At the PBEsol level, Al$_{5}$In$_{2}$As$_{4}$P$_{3}$ (space group R3m, No. 160) (under biaxial strain of +0.5% in the (0001) plane) shows a lowest optical phonon frequency at Γ (imaginary shown as negative) of 33.17 cm-1.